DFT results

compound	symmetry	system	functional	remark	top zone-centre optical mode [1/cm]
Zn4Bi2O	I4/mmm	-	MACE-MPA-0 (machine-learned potential)	without LO-TO splitting	382
InAl2Sb3	Imm2	+2.25% shear strain between [010] and [100]	DFT-PBEsol	without LO-TO splitting	307
magnesium manganese mercury telluride (MgMn₂Hg₂Te₅)	Imm2	-	PET-OMat-S (machine-learned potential)	without LO-TO splitting	255
ordered Hf₀.₂₅Zr₀.₅Ti₀.₂₅O₂	C222	-1.5% (010) biaxial strain	DFT-PBEsol	without LO-TO splitting	834
Pt₂Mg₃ intermetallic	P3̄m1	-	HSE12s	without LO-TO splitting	302
BaSbH	P1	-	DFT-PBEsol	without LO-TO splitting	3416
lanthanum tin telluride (LaSnTe₃)	P3̄1m	-	MACE-MPA-0+D3(BJ) (machine-learned potential)	without LO-TO splitting	193
barium gold gallium germanide (Ba₂Au₄GaGe₃)	P4̄m2	-	MACE-MPA-0 (machine-learned potential)	without LO-TO splitting	154
cobalt iridium silicide (CoIrSi)	P6₃/mmc	-	SevenNet-l3i5 (machine-learned potential)	without LO-TO splitting	369
Mn₄CoIr₃ intermetallic	I4/mmm	-	MACE-MPA-0 (machine-learned potential)	without LO-TO splitting	291
Ta₄Ru₅Ag intermetallic	C2/m	-	DFT-PBEsol	without LO-TO splitting	238
AgTeS₂	Pmn2₁	-	DFT-PBEsol	without LO-TO splitting	361
yttrium tin nitride (Y₅Sn₃N₈)	R3̄m	-	DFT-PBEsol	without LO-TO splitting	512
GdPdSn intermetallic	P6̄2m	-	MACE-MPA-0 (machine-learned potential)	without LO-TO splitting	165
titanium ruthenium aluminum carbide (Ti₄RuAlC₂)	P6̄m2	-	PET-OMat-S (machine-learned potential)	without LO-TO splitting	605
Co₃Pt₅ intermetallic	P4/mmm	-	PET-OMat-S (machine-learned potential)	without LO-TO splitting	238
PtAu₈ intermetallic	I4/mmm	-	DFT-PBEsol	without LO-TO splitting	140
C₂₈H₂₀N₂O₂S₂	P2₁/c	at 0.5 GPa	r²SCAN+D3(BJ)	without LO-TO splitting	3236
CrRu₂MgZn intermetallic	Pmmn	-	PET-OMat-S (machine-learned potential)	without LO-TO splitting	332
C₇H₆N₄S	P1̄	-	r²SCAN+D3(BJ)	without LO-TO splitting	3149
actinium cadmium bismuth oxide (AcCd₂BiO₆)	R3	-	DFT-PBEsol	without LO-TO splitting	573
B2 RuGa	Pm3̄m	-	DFT-PBEsol	without LO-TO splitting	223
silver copper indium sulfide (AgCuIn₂S₄)	I4̄2m	-	PET-MAD-S 1.6 (machine-learned potential)	without LO-TO splitting	313
cobalt platinum nickel silicide (CoPtNi₂Si₄)	Pm	-	PET-OMat-S (machine-learned potential)	without LO-TO splitting	433
tin tungsten sulfide (SnWS₄)	R3m	-	rVV10	without LO-TO splitting	387
ordered InAu₂Sb₀.₅As₀.₅	I4/mmm	-	DFT-PBEsol	without LO-TO splitting	152
MoPtSe₂Te₂	P3̄m1	-	rVV10	without LO-TO splitting	228
cesium magnesium tin selenide (Cs₂MgSnSe₄)	I4̄2m	-	PET-MAD-S 1.6 (machine-learned potential)	without LO-TO splitting	287
In₇Zn₅ intermetallic	Pmm2	-	DFT-PBEsol	without LO-TO splitting	171
C₆Cl₂N₂S₄	P2₁/c	at 4 GPa	rVV10	without LO-TO splitting	1534
Se₂F	C2/m	-	vdW-DF3-opt1	without LO-TO splitting	295
Ag₃Sn₂ intermetallic	C2/m	-	MACE-MPA-0 (machine-learned potential)	doubtful; without LO-TO splitting	162